amorphous ternary oxide containing indium and gallium in a mole ratio of 3 to 1, In atom (bonded to 6 O; 2.57 Å from the defect) at an O vacancy holding two H (charge +2; as one H on metal and a hydroxyl; the missing O was bonded to 3 In; nearest metals In at 1.8 Å, In at 2.2 Å, In at 2.3 Å, In at 3.7 Å and In at 3.7 Å) | r2SCAN (remark: such values missed their lab check, which had only other elements; a learned potential made the glass) | quadrupole coupling C_Q of ¹¹⁵In 195 MHz | field-gradient asymmetry η 0.34
one added water molecule (whole or as two hydroxyls) in amorphous In-Ga oxide (In:Ga = 1:1), at a site beside a void where it rests at charge 0 as two hydroxyls, with O bonded to In at 2.16 Å, In at 2.16 Å, Ga at 2.17 Å, and O bonded to Ga at 2.09 Å, In at 2.18 Å | HSE06 (relaxed in HSE06) (remark: a learned potential made the glass; not checked against measurements, and a related check on crystals missed; one site in one model) | energy as two hydroxyls less that as the whole molecule -0.08 eV
CH3C(O)CHCHCHCH* → CH2C(O)CHCHCHCH* + H* on Ir(211) | harmonic transition-state theory on r2SCAN+rVV10//rev-vdW-DF2 (remark: the same calculation in rev-vdW-DF2 missed its lab check on barriers) | log10 of the forward rate constant in s⁻¹ (200 °C) 10.2 | log10 of the forward rate constant in s⁻¹ (300 °C) 10.6 | log10 of the forward rate constant in s⁻¹ (400 °C) 10.9 | log10 of the backward rate constant in s⁻¹ (300 °C, per site at unit coverages) 2.9
SiMe3Cl adsorbed on 4H-SiC(0001), with one H on each top Si atom, molecular adsorbate, areal density 1.02 nm⁻² | r2SCAN+rVV10 | deformation energy of the surface 0.00 eV | deformation energy of the adsorbate 0.00 eV | interaction energy of the deformed adsorbate and surface -0.27 eV | nonlocal dispersion term of the adsorption energy -0.24 eV
Al (Fm-3m, no. 225), lithium on an aluminum site at a coherent twin boundary (CTB) on (111) | PBEsol on rescaled r2SCAN geometries (VASP) (remark: not checked against measurements) | segregation energy (on the site nearest the fault plane, negative if bound) 0.040 eV | segregation energy (on the lowest site near the fault, negative if bound) -0.022 eV
amorphous Si3N4 with 4.3 NH2 and 4.3 NH per nm², reaction N-H* + MoO2Cl2 → N-MoO2Cl* + HCl at a full inhibitor layer of HCOOH (bound by HCOOH + NH2* → CHO2* + NH3; 4.3 per nm²), 1.16 nm² cell | HSE06-D3(BJ)//r2SCAN+rVV10 (remark: not checked against measurements; an unconfirmed saddle; its edge-sharing tetrahedra may be unusually reactive; one patch of a glass that a learned potential made; the slab has a lower form) | transition-state energy (relative to the separated reactants) 0.07 eV | activation barrier (from the adsorbed state) 1.16 eV
gallium nitride (GaN), O at the N position (ON), direction-averaged, q = +1, n_def = 1e20 cm⁻³, carrier-phonon scattering not included | HSE06 (partly with r2SCAN force constants) + T-matrix and Boltzmann transport (remark: the same calculation in r2SCAN missed its lab check on dopants that give free carriers; the defect's scattering is probably a little low) | reduction of the lattice thermal conductivity at 300 K 19 % | added thermal resistivity at 300 K 0.96 m K/kW
N on O's site in amorphous In-Zn oxide (In:Zn = 1:5), at an O site originally bonded to Zn at 2.00 Å, Zn at 2.11 Å, In at 2.15 Å, In at 2.21 Å | DD-PBE0 (remark: a learned potential made the glass; not checked against measurements, and a related check on crystals missed; a single hole may be bound too weakly; one site in one model) | transition level below conduction band (+1/0) 0.58 eV | transition level below conduction band (0/-1) 0.80 eV | transition level above valence band (+1/0) 2.32 eV | transition level above valence band (0/-1) 2.10 eV
the reaction CHOH* → CH* + OH* on Mo(321) | rev-vdW-DF2 (remark: this method missed its lab check) | activation barrier from the adsorbed reactant 0.25 eV
gaseous AlMe(AsH3), name: (arsine)(methyl)aluminium | ωB97M-V//ωB97X-D3(BJ) (remark: not checked against measurements; more diffuse functions might bind the anion more; the ion is at best metastable) | adiabatic electron affinity -0.08 eV | anion vertical detachment energy 0.18 eV
bare W(110), bis(acetylacetonato)dicarbonylruthenium adsorbed, 1.48 nm² cell | transition-state theory on r2SCAN+rVV10 (remark: crowded by its periodic images; the adsorbed molecule has a nearly broken bond) | Arrhenius activation energy of molecular desorption (250 °C) 6.14 eV | log10 of the prefactor of molecular desorption in s⁻¹ (250 °C) 22.7 | log10 of the rate constant of molecular desorption in s⁻¹ (150 °C) -50.5 | log10 of the rate constant of molecular desorption in s⁻¹ (250 °C) -36.5 | log10 of the rate constant of molecular desorption in s⁻¹ (350 °C) -27.0 | log10 of the rate constant of molecular desorption in s⁻¹ (450 °C) -20.2
amorphous TiO2 with 4.1 OH per nm², bis(ethylcyclopentadienyl)ruthenium adsorbed on a full inhibitor layer of ethanol (bound by EtOH + OH* → C2H5O* + H2O; 4.1 per nm²), less one molecule per cell,, 1.46 nm² cell, gas at 10 Pa | transition-state theory on r2SCAN+rVV10 (remark: not checked against measurements; one patch of a glass that a learned potential made; with estimated vibrations) | log10 of the equilibrium fractional coverage by the intact molecule, ignoring reactions (250 °C) -7.6